Computed values

* Ca2Si5N8 [Cc]: r²SCAN shifted to the HSE06 gap photon energy hν at the 1 per micron onset of direct absorption 5.40 eV, calculated absorption onset relative to the band gap 0.74 eV, photon energy hν at the 10 per micron onset of direct absorption 5.96 eV, optical absorption coefficient for vertical transitions at a wavelength of 589 nm 0.00 per μm, photovoltaic efficiency limit of a 0.5 μm film from direct optical transitions 0.0 %
* MgCu2Br4 [I-42m]: r²SCAN+rVV10 shifted to the HSE06 gap photon energy hν at the 1 per micron onset of direct absorption 3.23 eV, calculated absorption onset relative to the band gap 0.05 eV, photon energy hν at the 10 per micron onset of direct absorption 5.00 eV, optical absorption coefficient for vertical transitions at a wavelength of 589 nm 0.00 per μm, photovoltaic efficiency limit of a 0.5 μm film from direct optical transitions 2.5 %
* BiNdI6 [C2]: r²SCAN+rVV10 shifted to the HSE06 gap (remark: 4f levels left out) photon energy hν at the 1 per micron onset of direct absorption 3.69 eV, calculated absorption onset relative to the band gap 0.21 eV, photon energy hν at the 10 per micron onset of direct absorption 3.76 eV, optical absorption coefficient for vertical transitions at a wavelength of 589 nm 0.00 per μm, photovoltaic efficiency limit of a 0.5 μm film from direct optical transitions 0.6 %
* DyPSeS3 [P-1]: r²SCAN+rVV10 shifted to the HSE06 gap (remark: 4f levels left out) photon energy hν at the 1 per micron onset of direct absorption 2.97 eV, calculated absorption onset relative to the band gap 0.30 eV, photon energy hν at the 10 per micron onset of direct absorption 3.75 eV, optical absorption coefficient for vertical transitions at a wavelength of 589 nm 0.00 per μm, photovoltaic efficiency limit of a 0.5 μm film from direct optical transitions 4.1 %
* TaK2CsO4 [I-42m]: r²SCAN shifted to the HSE06 gap photon energy hν at the 1 per micron onset of direct absorption 6.07 eV, calculated absorption onset relative to the band gap 0.73 eV, photon energy hν at the 10 per micron onset of direct absorption 7.03 eV, optical absorption coefficient for vertical transitions at a wavelength of 589 nm 0.00 per μm, photovoltaic efficiency limit of a 0.5 μm film from direct optical transitions 0.0 %
* SrAg2Cs2Br6 [C2/m]: r²SCAN+rVV10 shifted to the HSE06 gap photon energy hν at the 1 per micron onset of direct absorption 4.09 eV, calculated absorption onset relative to the band gap 0.28 eV, photon energy hν at the 10 per micron onset of direct absorption 4.83 eV, optical absorption coefficient for vertical transitions at a wavelength of 589 nm 0.00 per μm, photovoltaic efficiency limit of a 0.5 μm film from direct optical transitions 0.0 %
* PmMo3B4O12 [R32]: r²SCAN+U shifted to the HSE06 gap (remark: 4f levels left out) photon energy hν at the 1 per micron onset of direct absorption 4.03 eV, calculated absorption onset relative to the band gap 0.10 eV, photon energy hν at the 10 per micron onset of direct absorption 4.45 eV, optical absorption coefficient for vertical transitions at a wavelength of 589 nm 0.00 per μm, photovoltaic efficiency limit of a 0.5 μm film from direct optical transitions 0.0 %
* InLa2Rb3O6 [C2/m]: r²SCAN shifted to the HSE06 gap photon energy hν at the 1 per micron onset of direct absorption 4.58 eV, calculated absorption onset relative to the band gap 0.37 eV, photon energy hν at the 10 per micron onset of direct absorption 5.13 eV, optical absorption coefficient for vertical transitions at a wavelength of 589 nm 0.00 per μm, photovoltaic efficiency limit of a 0.5 μm film from direct optical transitions 0.0 %
* RhMnRbCl6 [P312]: r²SCAN+U+rVV10 shifted to the HSE06 gap photon energy hν at the 1 per micron onset of direct absorption 3.34 eV, calculated absorption onset relative to the band gap 0.09 eV, photon energy hν at the 10 per micron onset of direct absorption 3.59 eV, optical absorption coefficient for vertical transitions at a wavelength of 589 nm 0.00 per μm, photovoltaic efficiency limit of a 0.5 μm film from direct optical transitions 2.0 %
* natrochalcite Cu2NaH3S2O10: r²SCAN shifted to the HSE06 gap photon energy hν at the 1 per micron onset of direct absorption 4.27 eV, calculated absorption onset relative to the band gap 0.06 eV, photon energy hν at the 10 per micron onset of direct absorption 4.69 eV, optical absorption coefficient for vertical transitions at a wavelength of 589 nm 0.00 per μm, photovoltaic efficiency limit of a 0.5 μm film from direct optical transitions 0.0 %
* PmNaK2Br6 [P2_1/c]: r²SCAN+rVV10 shifted to the HSE06 gap (remark: 4f levels left out) photon energy hν at the 1 per micron onset of direct absorption 5.62 eV, calculated absorption onset relative to the band gap 0.05 eV, photon energy hν at the 10 per micron onset of direct absorption 5.71 eV, optical absorption coefficient for vertical transitions at a wavelength of 589 nm 0.00 per μm, photovoltaic efficiency limit of a 0.5 μm film from direct optical transitions 0.0 %
* CaHPO3·H2O [P2_1/c]: r²SCAN+rVV10 shifted to the HSE06 gap photon energy hν at the 1 per micron onset of direct absorption 8.36 eV, calculated absorption onset relative to the band gap 0.24 eV, photon energy hν at the 10 per micron onset of direct absorption 8.62 eV, optical absorption coefficient for vertical transitions at a wavelength of 589 nm 0.00 per μm, photovoltaic efficiency limit of a 0.5 μm film from direct optical transitions 0.0 %
* CoGa2S4 [I-4]: r²SCAN shifted to the HSE06 gap photon energy hν at the 1 per micron onset of direct absorption 3.26 eV, calculated absorption onset relative to the band gap 0.16 eV, photon energy hν at the 10 per micron onset of direct absorption 3.41 eV, optical absorption coefficient for vertical transitions at a wavelength of 589 nm 0.00 per μm, photovoltaic efficiency limit of a 0.5 μm film from direct optical transitions 2.3 %
* C13H18O2S5 [C2/c]: r²SCAN+rVV10 shifted to the HSE06 gap photon energy hν at the 1 per micron onset of direct absorption 3.07 eV, calculated absorption onset relative to the band gap 0.00 eV, photon energy hν at the 10 per micron onset of direct absorption 3.19 eV, optical absorption coefficient for vertical transitions at a wavelength of 589 nm 0.00 per μm, photovoltaic efficiency limit of a 0.5 μm film from direct optical transitions 3.8 %
* NaCaCeCl6 [P-31c]: r²SCAN+U shifted to the HSE06 gap photon energy hν at the 1 per micron onset of direct absorption 6.21 eV, calculated absorption onset relative to the band gap 1.36 eV, photon energy hν at the 10 per micron onset of direct absorption 7.83 eV, optical absorption coefficient for vertical transitions at a wavelength of 589 nm 0.00 per μm, photovoltaic efficiency limit of a 0.5 μm film from direct optical transitions 0.0 %
* C32H30N2O8 [P1]: r²SCAN+rVV10 shifted to the HSE06 gap photon energy hν at the 1 per micron onset of direct absorption 3.00 eV, calculated absorption onset relative to the band gap 0.01 eV, photon energy hν at the 10 per micron onset of direct absorption 3.82 eV, optical absorption coefficient for vertical transitions at a wavelength of 589 nm 0.00 per μm, photovoltaic efficiency limit of a 0.5 μm film from direct optical transitions 1.8 %
* C9H10CuN6O [P-1]: r²SCAN+rVV10 shifted to the HSE06 gap photon energy hν at the 1 per micron onset of direct absorption 3.40 eV, calculated absorption onset relative to the band gap 0.57 eV, photon energy hν at the 10 per micron onset of direct absorption 3.48 eV, optical absorption coefficient for vertical transitions at a wavelength of 589 nm 0.00 per μm, photovoltaic efficiency limit of a 0.5 μm film from direct optical transitions 2.7 %
* Li2AcBS4 [I-42m]: r²SCAN shifted to the HSE06 gap photon energy hν at the 1 per micron onset of direct absorption 4.04 eV, calculated absorption onset relative to the band gap 1.20 eV, photon energy hν at the 10 per micron onset of direct absorption 4.40 eV, optical absorption coefficient for vertical transitions at a wavelength of 589 nm 0.00 per μm, photovoltaic efficiency limit of a 0.5 μm film from direct optical transitions 0.3 %
* EuGeSbO6 [P312]: r²SCAN shifted to the HSE06 gap photon energy hν at the 1 per micron onset of direct absorption 3.38 eV, calculated absorption onset relative to the band gap 0.06 eV, photon energy hν at the 10 per micron onset of direct absorption 3.43 eV, optical absorption coefficient for vertical transitions at a wavelength of 589 nm 0.00 per μm, photovoltaic efficiency limit of a 0.5 μm film from direct optical transitions 1.8 %
* NdOF [Pnma]: r²SCAN shifted to the HSE06 gap (remark: 4f levels left out) photon energy hν at the 1 per micron onset of direct absorption 6.79 eV, calculated absorption onset relative to the band gap 0.28 eV, photon energy hν at the 10 per micron onset of direct absorption 7.05 eV, optical absorption coefficient for vertical transitions at a wavelength of 589 nm 0.00 per μm, photovoltaic efficiency limit of a 0.5 μm film from direct optical transitions 0.0 %
* Au2BaF8 [I-4]: r²SCAN shifted to the HSE06 gap photon energy hν at the 1 per micron onset of direct absorption 4.87 eV, calculated absorption onset relative to the band gap 0.07 eV, photon energy hν at the 10 per micron onset of direct absorption 6.54 eV, optical absorption coefficient for vertical transitions at a wavelength of 589 nm 0.00 per μm, photovoltaic efficiency limit of a 0.5 μm film from direct optical transitions 0.0 %
* C4H4N4O8 [P-1]: r²SCAN+rVV10 shifted to the HSE06 gap photon energy hν at the 1 per micron onset of direct absorption 5.32 eV, calculated absorption onset relative to the band gap 0.05 eV, photon energy hν at the 10 per micron onset of direct absorption 5.54 eV, optical absorption coefficient for vertical transitions at a wavelength of 589 nm 0.00 per μm, photovoltaic efficiency limit of a 0.5 μm film from direct optical transitions 0.0 %
* Ba2IF3 [P-3m1]: r²SCAN shifted to the HSE06 gap+SOC photon energy hν at the 1 per micron onset of direct absorption 5.60 eV, calculated absorption onset relative to the band gap 0.04 eV, photon energy hν at the 10 per micron onset of direct absorption 6.24 eV, optical absorption coefficient for vertical transitions at a wavelength of 589 nm 0.00 per μm, photovoltaic efficiency limit of a 0.5 μm film from direct optical transitions 0.0 %
* C14H18Br2N2 [P1]: r²SCAN+rVV10 shifted to the HSE06 gap photon energy hν at the 1 per micron onset of direct absorption 3.29 eV, calculated absorption onset relative to the band gap 0.05 eV, photon energy hν at the 10 per micron onset of direct absorption 3.54 eV, optical absorption coefficient for vertical transitions at a wavelength of 589 nm 0.00 per μm, photovoltaic efficiency limit of a 0.5 μm film from direct optical transitions 2.2 %